Simulation summary

Compound  Space group  Functional  Average volume per atom [Å³ per atom]
Ca5Ti3F16  F222, no. 22  DFT-r2SCAN  12.6